Calculated properties

O diffusion into the Al-terminated RuAl(100) surface, most weakly bound O adatom at a coverage of 5.6 atoms/nm² (4 per cell), the rest remaining adsorbed, from its most stable surface site to its most stable subsurface site within 2.15 Å of the surface by r²SCAN+rVV10 on rescaled rev-vdW-DF2 geometries (remark: not checked against measurements; the saddle leads to a state with another adatom moved) → effective barrier for the overall process, ZPE not included 3.40 eV
amorphous mixed oxide of indium, gallium and zinc in the atomic proportions 3:1:1, In atom (with a share of the trapped electrons; neighbours O at 2.10, 2.12 and 2.21 Å; nearest metal Ga at 2.85 Å; 1.4 Å from the defect) at an O vacancy (charge 0; the missing O was bonded to 1 In and 2 Ga; nearest metals In at 1.4 Å, Ga at 1.8 Å, Ga at 2.3 Å, In at 3.5 Å and In at 3.5 Å) by r2SCAN meta-GGA (remark: not checked against measurements; a learned potential made the glass; it may ionize in a larger cell; with the core hole its sign may differ) → initial-state ΔBE(In 1s) vs. the In mean in the defect-free film 0.03 eV, In 1s BE shift (initial state only, same atom, defective minus pristine) 0.28 eV
isolated Rh adatom at the A step of stepped Ag(111) (square microfacet) by r²SCAN+rVV10 (remark: this method missed its lab check on metal adatoms; one such structure, met by chance) → adsorption energy of the atom from vacuum, after it has incorporated into or reconstructed the surface -4.362 eV
the aqueous cleavage of the Si-O bond of Si(OSiH3)3-OH (a cluster model of SiO2) by water (helped by ethylenediamine), 3 further explicit waters, etchant at 1 mol/L, associative path by ωB97M-V/SMD//B3LYP-D4 (remark: this method missed its lab check) → complexation free energy at 25 °C (reactant complex minus separated reactants) -6.4 kJ/mol, ΔG at 25 °C from the separated reactants to the first transition state (Si–O bond formation with hydrogen transfer) 44.0 kJ/mol, free-energy difference at 25 °C (first intermediate, an adduct, minus separated reactants) 38.6 kJ/mol, Gibbs free energy of the second intermediate (adduct) relative to the separated reactants at 25 °C 19.7 kJ/mol, free energy of the third activated complex (H transfer) relative to the sum of the individual reactant free energies at 25 °C 42.4 kJ/mol, free energy of adduct intermediate IM3 with respect to the isolated reactants at 25 °C 39.5 kJ/mol
hexagonal La2O3 [P-3m1], Al on La's site next to Y on La's site, charge -1, spin 1/2, about Cs symmetry, nucleus: La with 7 O at 2.37 to 2.82 Å, 5.21 Å from the atom with the most spin by PBEsol on HSE06 geometries (remark: the isotropic part lacks core polarization) → ¹³⁹La isotropic hyperfine coupling constant -1.73 MHz, ¹³⁹La dipolar hyperfine term A_dip (A∥ = A_iso + 2A_dip) 4.17 MHz
reconstructed, initially unterminated m-HfO2(001) with 2 Br substituting for each O (0.9 per nm²), recoil ejection of HfBr from the surface, kick along the outward normal to the group HfBr as a whole with ligands that it shared with its neighbours, which has 4 Hf-O and 1 Hf-Br bonds to the surface and whose Hf lies 1.93 Å below the highest atom, 1.06 nm² cell at 0 K, one trajectory after a recoil of 22.05 eV by r²SCAN molecular dynamics → off-normal angle of the HfBrO2 trajectory as it gets clear of the surface 39 °, lateral kinetic energy of HfBrO2 as it clears the surface 1.47 eV, rovibrational kinetic energy of HfBrO2 as it clears the surface 0.81 eV, E_kin of the slab at the instant the ejected HfBrO2 clears the surface 2.81 eV, Δr_max of the slab atoms as the ejected HfBrO2 comes clear 0.55 Å
(101) surface of α-cristobalite SiO2 with 4.9 Q³ silanols per nm², reaction O-GaEt2* + N2H4 → O-GaEt(NHNH2)* + C2H6 (co-reactant's ligand exchange; following O-H* + GaEt3 → O-GaEt2* + C2H6; the grafted Ga is bonded to one O and one OH of the surface), periodic cell with a 1.63 nm² cross section by transition-state theory on HSE06-D3(BJ)//r²SCAN+rVV10 (remark: r2SCAN+rVV10 missed its lab check on barriers) → log10(kf/s⁻¹) at 100 °C starting from the adsorbed pre-reaction complex -2.8, log10(kf/s⁻¹) at 200 °C starting from the adsorbed pre-reaction complex 0.5, log10(kf/s⁻¹) at 300 °C starting from the adsorbed pre-reaction complex 2.6, log10(kf/s⁻¹) at 400 °C starting from the adsorbed pre-reaction complex 4.1
cubic BN (F-43m) with Si on 1.56% of the B sites (1.3×10²¹ cm⁻³), periodic array of neutral dopants, at the undoped r2SCAN lattice, no spin-orbit coupling by TASK on r²SCAN geometries (remark: the same calculation in HSE06 missed its lab check) → Drude effective mass of the dopant-free host with as many conduction electrons, modelled with rigid bands 0.397 m0, ħω_p (unscreened, undoped host in the RBA, equal electron density) 2.15 eV
wurtzite gallium mononitride, lithium–germanium complex (Li_Ga–Ge_Ga), total magnetic moment 2 μB for q = +1 and 1 μB for q = 0 by r²SCAN + one-dimensional multiphonon theory with HSE06 coupling (remark: the carrier changes its orbital on the way; one charge would lose its carrier to a band; from an extrapolated curve; such values missed their lab check badly, and real capture can be far faster) → hole-capture cross section of the 0 charge state at 300 K, direct multiphonon process 1.7e-17 cm²
splitting of Al(CH2CHCH2)(C2H5)* into Al(C2H5)* and CH2CHCH2* on the Ni2Al3(10-11) surface with aluminum as the outermost layer by rev-vdW-DF2 (remark: this method missed its lab check; the saddle has no imaginary mode on a rigid slab) → barrier height from the adsorbed reactant to the transition state 0.03 eV
gaseous Ti2(OiPr)6Cl2 in the saturated vapor over solid Ti2(OiPr)6Cl2, molecular crystal, P43212, Z = 4 (primitive cell) by PBE0-D4//rev-vdW-DF2 (remark: the same calculation in rev-vdW-DF2 missed its lab check on differences between like compounds; melting and decomposition are ignored; this method overstates metal-organics' vapor pressures, on average over tenfold; a very soft mode may overstate the entropy and pressure) → molar fraction at a saturation vapour pressure of 1 Torr 1.9e-06
ZnTe [F-43m], Si on Zn's site, neutral, Si relaxed off the site, like an interstitial beside a vacancy, 1e20 defects/cm³ by HSE06 (partly with r²SCAN force constants) + T-matrix and Boltzmann transport (remark: the same calculation in r2SCAN missed its lab check) → average defect scattering rate of 0.5 THz phonons from the force-constant difference alone 0.19 ns⁻¹, average defect scattering rate of 1 THz phonons from the force-constant difference alone 6.6 ns⁻¹, average defect scattering rate of 1.5 THz phonons from the force-constant difference alone 53 ns⁻¹, average defect scattering rate of 2 THz phonons from the force-constant difference alone 60 ns⁻¹
Ti2N [P42/mnm], Cl migration by the interstitial mechanism, at rest Cl takes a site of N and pushes that atom out, at the highest saddle for diffusion in three dimensions, Cl next to 6 Ti, host N displaced off the lattice sites by r2SCAN meta-GGA (remark: rough, from a coarse k-mesh) → trace of the relaxation volume tensor 19.6 Å^3
amorphous Ga-Zn-O with Ga:Zn = 1:1, random O atom, free of defects by r²SCAN with a full core hole (remark: such values missed their lab check; a learned potential made the glass) → 1σ scatter in the centre of gravity of the oxygen K-edge absorption among 64 sites 0.21 eV, center of gravity of the O K-edge absorption between 528 and 548 eV, averaged over the 27 sites with 2 Ga and 1 Zn nearest neighbors (1 eV broadening, calibrated against the experimental ZnO peak) 538.78 eV, center of gravity of the O K-edge absorption between 528 and 548 eV, averaged over the 5 sites with 2 Ga and 2 Zn nearest neighbors (1 eV broadening, calibrated against the experimental ZnO peak) 538.76 eV, 5-site mean of the normalised first moment M1/M0 of the O K-edge XAS for absorbers bonded to 3 Ga (528–548 eV integration window, 1 eV broadening, calibrated against the measured ZnO peak) 538.80 eV, center of gravity of the O K-edge absorption between 528 and 548 eV, averaged over the 12 sites with 1 Ga and 2 Zn nearest neighbors (1 eV broadening, calibrated against the experimental ZnO peak) 538.65 eV, center of gravity of the O K-edge absorption between 528 and 548 eV, averaged over the 12 sites with 1 Ga and 3 Zn nearest neighbors (1 eV broadening, calibrated against the experimental ZnO peak) 538.55 eV
gaseous NEtMe, name: ethylmethylaminyl radical by G0W0@ωB97X-D3(BJ)//ωB97X-D3(BJ) (remark: not checked against measurements) → binding energy of the occupied level numbered 1 from the HOMO, degenerate sets counted once 9.8 eV, binding energy of the occupied level numbered 2 from the HOMO, degenerate sets counted once 10.5 eV, binding energy of the occupied level numbered 3 from the HOMO, degenerate sets counted once 12.8 eV, binding energy of the occupied level numbered 4 from the HOMO, degenerate sets counted once 12.9 eV, binding energy of the occupied level numbered 5 from the HOMO, degenerate sets counted once 13.6 eV, binding energy of the occupied level numbered 6 from the HOMO, degenerate sets counted once 14.6 eV
gas-phase abstraction Ta((CH3)3CN)(N(CH3)2)3 + CH3 → Ta((CH3)3CN)(CH3NCH2)(N(CH3)2)2 + CH4 by transition-state theory with Eckart tunneling on PBE0-D3(BJ)//ωB97X-D3(BJ) (remark: not checked against measurements) → log₁₀[k∞(100 °C)/(cm³ molec⁻¹ s⁻¹)] -15.1, log₁₀[k∞(200 °C)/(cm³ molec⁻¹ s⁻¹)] -14.7, log₁₀[k∞(300 °C)/(cm³ molec⁻¹ s⁻¹)] -14.4, log₁₀[k∞(400 °C)/(cm³ molec⁻¹ s⁻¹)] -14.1
reaction 1/3 [CuI]3(g) + BH3(g) → Cu(s) + BH2I(g) + 1/2 H2(g) by RPBE//rev-vdW-DF2 (remark: this method missed its lab check, putting depositions too far uphill) → reaction energy without zero-point or thermal corrections -0.30 eV, ΔG_rxn (200 °C, each gas at 1 bar) -0.36 eV, ΔG_rxn (300 °C, each gas at 1 bar) -0.37 eV, ΔG_rxn (400 °C, each gas at 1 bar) -0.38 eV
amorphous In-Ga-O with In:Ga = 2:1, In atom (with a share of the trapped electrons; neighbours O at 2.16, 2.21, 2.39 and 2.52 Å; nearest metal In at 3.09 Å; 2.83 Å from the defect) at interstitial H (charge -1; as a hydroxyl; nearest metals In at 2.5 Å, Ga at 2.7 Å, In at 2.8 Å, In at 2.8 Å and Ga at 2.9 Å) by r2SCAN meta-GGA (remark: a learned potential made the glass; it may ionize in a larger cell; metals trap two of the electrons, and in HSE06 such forms are almost never as stable as charge +1; includes a lasting rearrangement of the glass) → defect-induced increase in the s-electron population of the atom's sphere 0.27
elementary step MoF5* → MoF4* + F* on the Si termination of tetragonal MoSi2(112) at 5.6 nm⁻² I precoverage, simulation cell of 1.24 nm² in the surface plane by r²SCAN+rVV10//rev-vdW-DF2 (remark: the same calculation in rev-vdW-DF2 missed its lab check on clean surfaces' barriers; the surface itself rearranges; the layer rearranges into a higher form than its reference, and a lower one may exist; the search may have missed a lower arrangement of the layer; it binds differently on the clean surface; further bonds break past the saddle) → ΔEa,app (covered − clean), with gas-phase reference states 2.24 eV
alpha-AlF3(11-20), ligand transfer F* + BCl3 → Cl* + BFCl2, which hands Cl to a top Al atom (originally bonded to 5 F), lateral cell area of 1.39 nm² by RPBE//r²SCAN+rVV10 (remark: r2SCAN+rVV10 missed its lab check on barriers; a lower path may exist) → activation energy from the adsorbed state 0.32 eV, ETS − E_separated reactants 0.25 eV, reverse barrier height referenced to the adsorbed products 0.05 eV, largest cumulative energy rise from any state to a later one on the reaction and desorption pathway 0.32 eV
clean Ge(100)-p(2×2) surface with asymmetric dimers, Mg atom (bonded to 7 C, and to Ge of the surface) of intact adsorbed MgCp2, surface coverage 0.78 nm⁻² by r²SCAN ΔSCF on r²SCAN+rVV10 geometries (remark: its lab check passed, but had no case like this; partly dissociated, with a bond stretched by over 18%; its calibration, in a metal, may not carry over) → Mg 2p3/2 BE (vs. E_vac of the adsorbate-free surface, one-point calibration to experiment) 55.30 eV
c-boron nitride, oxygen–carbon complex (O_N–C_N), charge +1, spin 1/2, about C1 symmetry, nucleus: O with 4 B at 1.61 to 1.67 Å, part of the defect, 2.58 Å from the atom with the most spin by DD-PBE0 on HSE06 geometries → isotropic ¹⁷O HFCC 0.92 MHz, ¹⁷O dipolar hyperfine coupling T (A∥ = a_iso + 2T) -0.38 MHz, quadrupolar coupling constant χ of oxygen-17 0.89 MHz, Voronoi atomic spin population ρ 0.001 electrons
Mo [Im-3m], free-standing 1.18 nm thick (111) film, 13 atomic layers, with 5.8 Cl atoms/nm² adsorbed in an ordered layer on the top face, 300 K, current along [10-1] by PBEsol on rescaled r²SCAN geometries (remark: not checked against measurements) → Sharvin conductance per unit width 6.84 G₀/nm, specific ballistic conductance Gb/A 0.451 ×10¹⁵ S/m², ballistic conductance per unit area relative to bulk 0.365, σ/σ_bulk in the constant relaxation time approximation with τ = τ_bulk 0.117, ballistic conductance relative to the clean film along the same crystal direction 0.886
amorphous Si2N2O with 1.7 NH2, 3.4 OH and 3.4 NH per nm², etch step (*NH)(*O)Si(OH)2 + H2O(g) + H2O(g) → (*NH)Si(OH)3 + *OH + H2O(g) (H2O breaking the Si-O back bond, with a second H2O as the proton's relay; once the site has reacted with 1 H2O), at the Si that starts bonded to O at 1.62, O at 1.63, O at 1.66 and N at 1.71 Å, whose 1.66 Å bond breaks, 1.18 nm² cell by rev-vdW-DF2//r²SCAN+rVV10 (remark: not checked against measurements; a better way to the gas may need less; its edge-sharing tetrahedra may be unusually reactive; one patch of a glass that a learned potential made; one site of one small amorphous model; the surface is metastable, as it has a lower form) → energy required to desorb the volatile reaction product 0.61 eV
tetragonal-phase (P4mm) BaTiO3 (001) capacitor with a SrO-ended SrRuO3(001) lower electrode and an Au(001) upper electrode, shorted, TiO2-ended film 17 cation planes thick, cubic perovskite SrRuO3 and fcc Au in-plane matched to the film, abrupt single-domain, down-polarized state reached by spontaneous switching from up by PBEsol on r²SCAN+rVV10 geometries (remark: not checked against measurements; sensitive to the k-mesh; a band edge is near the Fermi level in r2SCAN+rVV10, so carriers may spill into the film) → out-of-plane electric field Ez inside the film (negative if antiparallel to P) -0.3 MV/cm
C(100)-(2×1):H diamond, singly H-terminated dimer atoms, etch step (*C)2(*CH)CH + H2O2(g) → (*C)2CH(OH) + *CH(OH) (H2O2 breaking the C-C dimer bond), lateral cell area of 1.01 nm² by rev-vdW-DF2//r²SCAN+rVV10 (remark: not checked against measurements) → reaction energy relative to the separated reactants 0.02 eV, energy of reaction at the most stable site found, referenced to the separated reactants -0.34 eV
InGaZnO4 (amorphous, surface OH: 6.9 nm⁻²), band of the symmetric Si-Cl stretch of Cl bonded to Si (the 2nd highest in wavenumber of 3 such; one mode per cell) at the reacting site after the step O-H* + Si2Cl6 → O-Si(SiCl3)Cl2* + HCl (SiCl3 = trichlorosilyl), lateral cell size 1.2 nm² by DFT (PBEsol) (remark: not checked against measurements; one small patch, and a learned potential made the glass; the product may have lower forms) → per-cell infrared absorption intensity for light polarized normal to the surface 12 km/mol
cubic Y2O3 [Ia-3], F on O's site next to interstitial H, charge 0, C1 symmetry, local vibrational mode: the 3rd highest of 3 by r2SCAN meta-GGA → fraction of the mode's kinetic energy localized on the defect's H atom 0.95, displacement angle θ relative to ⟨111⟩ (defect H) 10 °
rock-salt magnesium monoxide, cobalt-on-magnesium substitution (Co_Mg), net spin moment: 0 μB for charge +1, 1 μB for charge 0, metastable defect configuration for charge 0 by r2SCAN meta-GGA (remark: the spin is unsure; a lower electronic state was found; such energies were too low in their lab check) → vertical PL energy, conduction band electron captured by the defect at q = +1 2.03 eV, vertical absorption energy for exciting an electron from the defect at charge 0 to the conduction band 4.95 eV, Eem^vert (h⁺ capture, initial q = 0) 0.74 eV, optical ionization energy (vertical) for hole detrapping from charge +1 3.66 eV
VSi2 [P6222], O trapped at a vacancy of Si, O next to 1 Si and 2 V by PBEsol on rescaled r²SCAN geometries (remark: not checked against measurements) → binding energy Eb between the vacancy and the O interstitial (zero-point vibrations omitted, positive if binding is favourable) 1.97 eV, Eb(O–vacancy) for interstitial O (positive = bound, incl. r²SCAN ZPE) 1.99 eV
bare Ni(111) surface, surface Ni atom (bonded to 9 Ni, and to C and Mo of the adsorbate; 0.1 Å above the adsorbate-free surface's top heavy atom; one of 2 alike) beside reacted Mo(CO)6 (split into C5MoO5 (on Ni) and CO (on Ni)), surface coverage 1.20 nm⁻² by r²SCAN on r²SCAN+rVV10 geometries (remark: other products may be lower) → ground-state q_Bader(Ni) 0.04 e, final-state Bader charge of Ni, including the core-hole charge 0.19 e, Ni atomic spin moment (ground state) 0.74 μ_B, Ni local magnetic moment (spin part, with core hole) -0.03 μ_B, range of initial-state Ni 2p3/2 core-level shifts among like atoms (max − min) 0.11 eV
gaseous Ni(acac)I, acac: acetylacetonate by ωB97M-V//ωB97X-D3(BJ) → spin multiplicity M of the ground electronic state 3